Simulation summary

With r²SCAN+rVV10//rev-vdW-DF2, we obtain for the CH3 adsorbate on the Si termination of hexagonal MoSi2(10-11) (remark: the same calculation in rev-vdW-DF2 missed its lab check on binding energies) an adsorption free energy in the harmonic approximation at 200 °C and 10 Pa of -1.21 eV, an adsorption free energy in the harmonic approximation at 300 °C and 10 Pa of -0.98 eV and an adsorption free energy in the harmonic approximation at 400 °C and 10 Pa of -0.74 eV.

With rev-vdW-DF2, we obtain for F_ad on Ir(211) (remark: this method missed its lab check on binding energies) an adsorption free energy in the harmonic approximation at 200 °C and 10 Pa of -3.25 eV, an adsorption free energy in the harmonic approximation at 300 °C and 10 Pa of -3.04 eV and an adsorption free energy in the harmonic approximation at 400 °C and 10 Pa of -2.84 eV.

Calculations on Al(CH3CH(CH2)CH3)Cl2 adsorbed on Al/Co-terminated CoAl(110) with rev-vdW-DF2 (remark: this method missed its lab check on binding energies; some starts fell apart, so it may be short-lived) yield an adsorption free energy in the harmonic approximation at 200 °C and 10 Pa of -0.66 eV, an adsorption free energy in the harmonic approximation at 300 °C and 10 Pa of -0.38 eV and an adsorption free energy in the harmonic approximation at 400 °C and 10 Pa of -0.10 eV.

Calculations on RuI3 adsorbed on Ru/Si-terminated CsCl-type RuSi(110) with r²SCAN+rVV10//rev-vdW-DF2 (remark: the same calculation in rev-vdW-DF2 missed its lab check on binding energies) yield an adsorption free energy in the harmonic approximation at 200 °C and 10 Pa of -3.89 eV, an adsorption free energy in the harmonic approximation at 300 °C and 10 Pa of -3.57 eV and an adsorption free energy in the harmonic approximation at 400 °C and 10 Pa of -3.26 eV.

Calculations on adsorbed CH3Cl on Al/Sc-terminated Al3Sc(111) with optB88-vdW//rev-vdW-DF2 (remark: the same calculation in rev-vdW-DF2 missed its lab check on binding energies) yield an adsorption free energy in the harmonic approximation at 200 °C and 10 Pa of 0.44 eV, an adsorption free energy in the harmonic approximation at 300 °C and 10 Pa of 0.65 eV and an adsorption free energy in the harmonic approximation at 400 °C and 10 Pa of 0.85 eV.

With optB88-vdW//rev-vdW-DF2, we obtain for adsorbed SiH3I on Ni/Si-terminated NiSi(111) (remark: the same calculation in rev-vdW-DF2 missed its lab check on binding energies) an adsorption free energy in the harmonic approximation at 200 °C and 10 Pa of 0.57 eV, an adsorption free energy in the harmonic approximation at 300 °C and 10 Pa of 0.80 eV and an adsorption free energy in the harmonic approximation at 400 °C and 10 Pa of 1.02 eV.

With r²SCAN+rVV10//rev-vdW-DF2, we obtain for the SiBr2/Mo(111) adsorption system (remark: the same calculation in rev-vdW-DF2 missed its lab check on binding energies) an adsorption free energy in the harmonic approximation at 200 °C and 10 Pa of -2.85 eV, an adsorption free energy in the harmonic approximation at 300 °C and 10 Pa of -2.59 eV and an adsorption free energy in the harmonic approximation at 400 °C and 10 Pa of -2.33 eV.

Calculations on adsorbed HF on Al/Ir-terminated IrAl(110) with rev-vdW-DF2 (remark: this method missed its lab check on binding energies) yield an adsorption free energy in the harmonic approximation at 200 °C and 10 Pa of 0.71 eV, an adsorption free energy in the harmonic approximation at 300 °C and 10 Pa of 0.92 eV and an adsorption free energy in the harmonic approximation at 400 °C and 10 Pa of 1.12 eV.

Calculations on surface-bound HCHO on silicon-terminated NbSi2(10-12) with rev-vdW-DF2 (remark: this method missed its lab check on binding energies; the surface itself rearranges) yield an adsorption free energy in the harmonic approximation at 200 °C and 10 Pa of -0.57 eV, an adsorption free energy in the harmonic approximation at 300 °C and 10 Pa of -0.30 eV and an adsorption free energy in the harmonic approximation at 400 °C and 10 Pa of -0.04 eV.

With rev-vdW-DF2, we obtain for adsorbed Al(CH3CH(CH2)CH3)Br2 on the Al-terminated (110) facet of Al3Ta (remark: this method missed its lab check on binding energies) an adsorption free energy in the harmonic approximation at 200 °C and 10 Pa of -0.80 eV, an adsorption free energy in the harmonic approximation at 300 °C and 10 Pa of -0.51 eV and an adsorption free energy in the harmonic approximation at 400 °C and 10 Pa of -0.23 eV.

Calculations on surface-bound MoOI2 on silicon-terminated Mo5Si3(110) with r²SCAN+rVV10//rev-vdW-DF2 (remark: the same calculation in rev-vdW-DF2 missed its lab check on binding energies) yield an adsorption free energy in the harmonic approximation at 200 °C and 10 Pa of -3.35 eV, an adsorption free energy in the harmonic approximation at 300 °C and 10 Pa of -3.02 eV and an adsorption free energy in the harmonic approximation at 400 °C and 10 Pa of -2.70 eV.

Calculations on Zn(iPr-amd)(C2H5) adsorbed on Cu(111) (iPr-amd: N,N'-diisopropylacetamidinate) with r²SCAN+rVV10//rev-vdW-DF2 (remark: the same calculation in rev-vdW-DF2 missed its lab check on binding energies; some starts fell apart, so it may be short-lived) yield an adsorption free energy in the harmonic approximation at 200 °C and 10 Pa of -0.45 eV, an adsorption free energy in the harmonic approximation at 300 °C and 10 Pa of -0.12 eV and an adsorption free energy in the harmonic approximation at 400 °C and 10 Pa of 0.20 eV.

With rev-vdW-DF2, we obtain for adsorbed SiH2Cl2 on Co/Si-terminated CoSi2(110) (remark: this method missed its lab check on binding energies; some starts fell apart, so it may be short-lived) an adsorption free energy in the harmonic approximation at 200 °C and 10 Pa of 0.76 eV, an adsorption free energy in the harmonic approximation at 300 °C and 10 Pa of 0.99 eV and an adsorption free energy in the harmonic approximation at 400 °C and 10 Pa of 1.22 eV.

With rev-vdW-DF2, we obtain for Al[CH3CH(CH2)CH3]3 adsorbate on NiAl(110) with mixed Al/Ni termination (remark: this method missed its lab check on binding energies; some starts fell apart, so it may be short-lived) an adsorption free energy in the harmonic approximation at 200 °C and 10 Pa of 0.19 eV, an adsorption free energy in the harmonic approximation at 300 °C and 10 Pa of 0.49 eV and an adsorption free energy in the harmonic approximation at 400 °C and 10 Pa of 0.78 eV.

With optB88-vdW//rev-vdW-DF2, we obtain for surface-bound HI on silicon-terminated tetragonal WSi2(112) (remark: the same calculation in rev-vdW-DF2 missed its lab check on binding energies; some starts fell apart, so it may be short-lived) an adsorption free energy in the harmonic approximation at 200 °C and 10 Pa of 0.69 eV, an adsorption free energy in the harmonic approximation at 300 °C and 10 Pa of 0.90 eV and an adsorption free energy in the harmonic approximation at 400 °C and 10 Pa of 1.11 eV.

Calculations on H2O adsorbed on Ru(10-11) with RPBE//rev-vdW-DF2 (remark: the same calculation in rev-vdW-DF2 missed its lab check on binding energies) yield an adsorption free energy in the harmonic approximation at 200 °C and 10 Pa of 0.80 eV, an adsorption free energy in the harmonic approximation at 300 °C and 10 Pa of 1.01 eV and an adsorption free energy in the harmonic approximation at 400 °C and 10 Pa of 1.21 eV.